First-principles data

## LaCoN$_{3}$ (001) [C2/m, no. 12], NM calculation
r2SCAN results
ionization potential: 4.68 eV

## CsDyZnO$_{3}$ (010) [Cmcm, no. 63]
r2SCAN results
remark: 4f levels left out
ionization potential: 3.50 eV

## InVCl$_{3}$ (11-20) [P6$_{3}$cm, no. 185]
r²SCAN+rVV10 results
ionization potential: 4.89 eV

## AgIn$_{3}$P$_{2}$Te$_{2}$ (001) [P-4m2, no. 115]
r²SCAN+rVV10 results
ionization potential: 5.41 eV

## CdSiAsP (102) [I2$_{1}$2$_{1}$2$_{1}$, no. 24]
r2SCAN results
ionization potential: 5.44 eV

## InSbSe (001) [Pnma, no. 62]
r²SCAN+rVV10 results
ionization potential: 5.33 eV

## MgMo$_{2}$O$_{4}$ (100) [Fd-3m, no. 227]
r²SCAN+U+rVV10 results
ionization potential: 4.03 eV

## B1 CsF (100)
r2SCAN results
ionization potential: 5.68 eV